Calculated properties

At the DFT-LDA level, aluminum and tantalum co-doped Hf0.5Zr0.5O2, monoclinic P21/c polymorph, 6.25% and 6.25% of cation sites respectively (lattice-matched to the polar phase's (001) plane under 0% biaxial strain, own minimum-energy orientation, cation disorder from a single Hf14Zr14Al2Ta2O64 SQS) (remark: not checked against measurements) shows a mean static permittivity (at fixed strain) of 19.2, a static permittivity normal to the film (at fixed strain, with its long axis along the film's normal and its twofold axis in the film's plane) of 15.9, a mean optical permittivity of 5.16, a lowest principal static permittivity (at fixed strain) of 15.7, a middle principal static permittivity (at fixed strain) of 20.7 and a highest principal static permittivity (at fixed strain) of 21.1. According to DD-RSH-CAM, Fe on Al's site in YAG (Y3Al5O12) (Ia-3d) (on the 24d site with 4 O neighbours at a mean 1.77 Å) (remark: a further charge may be stable; this method missed its lab check) has a lowest stable charge of -1 e. According to DD-PBE0 on HSE06 geometries, the titanium-carbon pair (TiSi–CSi) in beta-Si3N4 (charge +1, spin 1/2, about C1 symmetry, nucleus: Ti with 4 N at 1.85 to 1.97 Å, part of the defect, 3.33 Å from the atom with the most spin) (remark: transition-metal guests' couplings missed their lab check) has an isotropic ⁴⁷Ti hyperfine coupling a of 0.65 MHz and an axial ⁴⁷Ti hyperfine coupling b (A∥ = a + 2b) of 0.09 MHz. According to HSE06 on r2SCAN+rVV10 geometries, a bilayer heterojunction with a HfS2 top layer and a polar CuGaP2Se6 bottom layer (√3×√3 supercell stacked on 1×1 with a 30° rotation, lattice mismatch taken up by the polar layer, whose dipole points away from the HfS2 on its side without Cu) (remark: not checked against measurements) has a valence band offset (HfS2's edge minus the polar layer's) of -0.691 eV, a valence band edge of HfS2 relative to the vacuum below the polar layer of -6.648 eV, a conduction band offset (HfS2's edge minus the polar layer's) of -0.519 eV and a conduction band edge of HfS2 relative to the vacuum below the polar layer of -4.553 eV. According to r2SCAN meta-GGA, B_Ga at the perfect screw dislocation in GaAs (F-43m, No. 216) (Burgers vector 1/2⟨110⟩, line along ⟨110⟩, core structure: glide set, reconstructed with a double period, one defect per 16.0 Å of line) (remark: this method missed its lab check in Si) has a binding energy to the dislocation (positive if they attract, charge 0) of 0.13 eV. At the HSE06-D3//r2SCAN+rVV10 level, acetic acid adsorbed on Ge(100)-(2×1), with one SH and one H on each dimer, and every SH on the same side of the row (non-dissociative adsorption, θ = 0.78 nm⁻²) (remark: not checked against measurements) shows an adsorption energy (negative if bound) of -0.62 eV. At the RPBE level, diffusion of the pair of substitutional S and a vacancy on Si sites along the coincidence interface of Si-terminated NiSi2(111) with Si-terminated 3C-SiC(111) (matched at 9:13 surface cells, rotated by 13.9°, SiC strained by 2.9% and 2.9%) (remark: the same calculation in r2SCAN missed its lab check; an idealized interface) shows a migration barrier (along [-101]) of 2.12 eV, a migration barrier (along [1-21]) of 2.12 eV, a migration barrier in the easiest direction minus the bulk's of 0.76 eV and a migration barrier in the easiest direction minus the bulk's, plus the segregation energy of -0.15 eV. According to HSE06 on r2SCAN geometries, an O atom (bonded to 2 In and 1 Ga; 2.94 Å from the defect) at an O vacancy holding one H (charge -1; as H on metal; the missing O was bonded to 2 In and 2 Ga; nearest metals In at 1.9 Å, Ga at 2.1 Å, In at 2.2 Å, Ga at 2.3 Å and Ga at 3.4 Å) in amorphous In-Ga oxide (In:Ga = 2:1) (remark: such values missed their lab check; a learned potential made the glass; it may ionize in a larger cell; metals trap two of the electrons, and in HSE06 such forms are almost never as stable as charge +1; includes a lasting rearrangement of the glass) has a quadrupole coupling C_Q of ¹⁷O of 5.68 MHz. According to HISS, an O vacancy with added 2 F near the interface of amorphous HfO2 on monolayer WS2 (1.1 Å into the amorphous HfO2 from interface 1) (remark: one site in one model; the defect moves or rebonds away from this site; a lower structure may be missing; not checked against measurements) has a binding energy (positive if bound) relative to 2 free F atoms (Fermi level at the VBM of monolayer WS2) of 6.24 eV, a binding energy (positive if bound) relative to 2 free F atoms (Fermi level at mid-gap of monolayer WS2) of 8.39 eV and a binding energy (positive if bound) relative to 2 free F atoms (Fermi level at the CBM of monolayer WS2) of 10.55 eV. At the r2SCAN meta-GGA level, an O atom (bonded to 2 Ga and 1 Zn; 3.66 Å from the defect) at an O vacancy holding two H (charge 0; as two H on metals; the missing O was bonded to 3 Ga; nearest metals Ga at 2.1 Å, Ga at 2.3 Å, Ga at 2.9 Å, Zn at 3.0 Å and Ga at 3.2 Å) in amorphous multicomponent oxide with In, Ga and Zn cations in a mole ratio of 1:4:1 (remark: not checked against measurements; a learned potential made the glass; includes a lasting rearrangement of the glass; with the core hole its sign may differ) shows an initial-state O 1s binding-energy shift (relative to its element's mean in the defect-free film) of -0.35 eV and an initial-state O 1s binding-energy shift (relative to the same atom without the defect) of -0.18 eV. According to DLPNO-CCSD(T)/CBS//B3LYP-D4 plus ωB97M-V/SMD solvation, Si-O bond breaking by the HF/H3O⁺ pair in the water-solvated Si(OSiH3)2(CH3)-OSiH3 cluster model of a low-dielectric-constant organosilicate (associative reaction path, 1 M etchant as a preformed complex, 3 added explicit waters) (remark: this method missed its lab check; in ωB97M-V/SMD it lies below a neighboring minimum, so is no barrier from that side) has a Gibbs energy of the second transition state relative to the separated reactants (H transfer, 25 °C) of 86.1 kJ/mol and a Gibbs energy of the third transition state relative to the separated reactants (Si-O breaks, 25 °C) of 62.1 kJ/mol. According to r2SCAN+rVV10, GaMe3 adsorbed on bare anatase TiO2(001) (coverage 0.78 per nm², intact) (remark: partly dissociated, with a bond stretched by over 18%; the real surface's reconstruction is left out; the surface is metastable, as it has a lower form; a bond of the surface opens) has a net Bader charge on the adsorbate of 0.24 e and a vacuum level shift on adsorption of -0.09 eV. According to HISS, a Si• dangling bond, back-bonded to C, C and O, near the SiO2/3C-SiC(001) interface (0.8 Å into the 3C-SiC from interface 2) (remark: one site in one model; shallow levels aren't counted) has a stable charge with the Fermi level at the VBM of 3C-SiC of 1 e and a stable charge with the Fermi level at the CBM of 3C-SiC of 0.00 e. At the r2SCAN+rVV10//rev-vdW-DF2 level, the reaction Ir(hfac)(CO)2(g) + 5/2 O2(g) → Ir(s) + 5/2 CF2O(g) + 2 CO2(g) + 5/2 CO(g) + HF(g) (hfac: hexafluoroacetylacetonate) (remark: this method missed its lab check, putting depositions too far uphill) shows an electronic reaction energy of -8.11 eV, a reaction free energy with each gas at 1 bar (200 °C) of -11.69 eV, a reaction free energy with each gas at 1 bar (300 °C) of -12.38 eV and a reaction free energy with each gas at 1 bar (400 °C) of -13.07 eV. According to ωB97M-V with measured sublimation enthalpies and rev-vdW-DF2's formation energy of the solid, the reaction NiCp2(g) + 5 AlH3(N(CH3)3)(g) → NiAl3(s) + 2 AlCp(g) + 5 N(CH3)3(g) + 15/2 H2(g) (remark: this method missed its lab check) has a reaction enthalpy at 298 K of -0.45 eV. At the r2SCAN meta-GGA level, Ti replacing Si at the (101) twin boundary in NiSi with the MnP structure (Si-site substitution at the site of greatest compression, GB area per solute 1.01 nm²) (remark: not checked against measurements) shows a segregation energy from a substitutional site in bulk NiSi (negative if bound) of -0.25 eV. According to r2SCAN+rVV10//rev-vdW-DF2, Al(CH3)2Cl2* splitting into Al(CH3)Cl2* and CH3* on the (110) facet of D0₂₃-ZrAl3, Al-terminated (remark: the same calculation in rev-vdW-DF2 missed its lab check; the saddle is mainly another motion than the bond's breaking; further bonds break past the saddle) has an activation barrier from the adsorbed reactant of 0.55 eV. According to optB88-vdW//rev-vdW-DF2, the dissociation of adsorbed CH3OH into adsorbed CH3O and H on N(CH3)2-precovered Mo(110) (4.5 N(CH3)2 per nm²) (A = 1.12 nm²) (remark: the same calculation in rev-vdW-DF2 missed its lab check on clean surfaces' barriers; the layer rearranges into a higher form than its reference, and a lower one may exist) has an activation barrier from the adsorbed reactant of 0.26 eV and a reverse activation barrier from the separately adsorbed products of 1.95 eV. At the HSE06 hybrid DFT level, C on O's site next to a vacancy of O in β-Ga2O3 (C2/m) (on the O site with 3 Ga neighbours at a mean 1.91 Å and the O site with 4 Ga neighbours at a mean 2.01 Å, net spin 0 μB at charge 0 and 1 μB at charge -1) (remark: one charge is never the lowest (negative U)) shows a mass-weighted displacement ΔQ between the charge states (0/-1) of 9.82 amu^½ Å and a largest displacement of an atom between the charge states (0/-1) of 1.11 Å. According to r2SCAN+rVV10, the etch step (*N)(*O)2Si(OH) + H2O(g) → (*N)(*O)Si(OH)2 + *OH (H2O breaking the Si-O back bond) on NH2/OH/NH-terminated a-Si2N2O (1.7, 3.4 and 3.4 groups/nm², respectively) (surface Si with pre-reaction bonds to O of 1.62, 1.63 and 1.63 Å and to N of 1.71 Å, of which the 1.63 Å one breaks, lateral cell area 1.18 nm²) (remark: not checked against measurements; its edge-sharing tetrahedra may be unusually reactive; one patch of a glass that a learned potential made; one site of one small amorphous model; the surface is metastable, as it has a lower form) has a reaction energy (from the separated reactants to the product) of 0.30 eV. According to HSE06 hybrid DFT, the aluminum-aluminum pair (AlGe–AlGe) in alpha-quartz GeO2 (charge -1, spin 1/2, about C1 symmetry, nucleus: Ge with 4 O at 1.71 to 1.76 Å, 3.97 Å from the atom with the most spin) has a quadrupole coupling eQVzz/h of ⁷³Ge of 25.6 MHz, a field-gradient asymmetry η of 0.27, a net spin on the atom (in its Voronoi cell) of 0.000 electrons and a net d spin on the atom (in its PAW sphere) of 0.001 electrons. At the DD-PBE0 on HSE06 geometries level, a selenium substitutional on oxygen (SeO) in c-In2O3 (charge +1, spin 1/2, about C1 symmetry, nucleus: In with 6 O at 2.16 to 2.22 Å, 3.44 Å from the atom with the most spin) (remark: this charge is never the stable one) shows a quadrupole coupling eQVzz/h of ¹¹⁵In of 170 MHz and a net spin on the atom (in its Voronoi cell) of -0.004 electrons. At the r2SCAN on HSE06 geometries level, the fluorine-fluorine pair (FO–FO) in MgO (charge +1, spin 1/2, about D2h symmetry) (remark: this charge is never the stable one) shows a net spin on all the F atoms of 0.19 electrons, a net spin on all the Mg atoms of 0.53 electrons and a net spin on all the O atoms of 0.28 electrons. According to rev-vdW-DF2//r2SCAN+rVV10, the reaction H2S(g) → S(surface) + H2(g) on initially unpassivated 4H-SiC(11-20) with 0.9 nm⁻² adsorbed S (cell area 1.07 nm²) (remark: r2SCAN+rVV10 missed its lab check on metals) has a mean reaction energy (from zero up to this coverage) of -1.42 eV. According to RPBE//rev-vdW-DF2, CH3CCH(a) → CH3C(a) + CH(a), CoSi2(110), Co/Si termination (remark: not checked against measurements) has a reaction energy (each species adsorbed separately) of 0.28 eV. At the ωB97X-D3(BJ) level, gaseous InH3 shows a dipole moment of 0.00 D. At the r2SCAN meta-GGA level, a Zn atom (bonded to 4 O; 3.61 Å from the defect) at an O vacancy (charge 0; the missing O was bonded to 1 Ga and 2 Zn; nearest metals Zn at 1.3 Å, Ga at 1.6 Å, Ga at 2.8 Å, Zn at 2.9 Å and Zn at 3.4 Å) in amorphous multicomponent oxide with In, Ga and Zn cations in a mole ratio of 1:3:6 (remark: not checked against measurements; a learned potential made the glass; with the core hole its sign may differ) shows an initial-state Zn 1s binding-energy shift (relative to its element's mean in the defect-free film) of 0.43 eV and an initial-state Zn 1s binding-energy shift (relative to the same atom without the defect) of 0.08 eV. At the ωB97M(2) with measured sublimation enthalpies level, the reaction 1/2 [RhCl(PF3)2]2(g) + 1/2 Zn(C2H5)2(g) → Rh(s) + 1/2 ZnCl2(g) + 2 PF3(g) + 1/2 C2H4(g) + 1/2 C2H6(g) (remark: the same calculation in ωB97M-V missed its lab check) shows a reaction enthalpy at 298 K of 0.40 eV. According to r2SCAN meta-GGA, a silicon vacancy (V_Si) near the interface of SiO2 with (110)-oriented Si0.75Ge0.25 coherently strained to silicon (Si0.75Ge0.25 side, 2.9 Å from interface 1, Ge_2Si_2 site, EF at Si0.75Ge0.25 VBM, Si chemical potential from Si) (remark: one site in one model; not checked against measurements) has a formation energy (charge -2) of 3.83 eV. At the rev-vdW-DF2 level, an antiparallel bilayer of CdI2-type ZnBr2 on SnSe2 in AbC AcB stacking (sites lettered from the bottom, anions in capitals, strained to a common lattice) (remark: not checked against measurements) shows a valence band maximum relative to the vacuum above of -5.936 eV and a conduction band minimum relative to the vacuum above of -5.260 eV. According to harmonic transition-state theory on r2SCAN+rVV10//rev-vdW-DF2, the reaction CH3CH2CH2CH* → CH3CH2CH2C* + H* on Al/Cu-terminated θ-CuAl2(101) (remark: the same calculation in rev-vdW-DF2 missed its lab check on barriers) has a log10 of the forward rate constant in s⁻¹ (200 °C) of 2.5, a log10 of the forward rate constant in s⁻¹ (300 °C) of 4.3, a log10 of the forward rate constant in s⁻¹ (400 °C) of 5.6 and a log10 of the backward rate constant in s⁻¹ (300 °C, per site at unit coverages) of 6.4. According to PBE0-D3(BJ)/SMD//B3LYP-D4 with no outer waters and a literature proton hydration energy, the aqueous equilibrium [Ca(C4H4O6)(H2O)5] ⇌ [Ca(C4H4O6)(OH)(H2O)4]⁻ + H⁺ (ligand, in any protonation state: L-tartrate) (remark: the same calculation in ωB97M-V/SMD missed its lab check; the method's mean absolute error on like measurements is 4.1 log units) has a pKa at 25 °C of 16.4.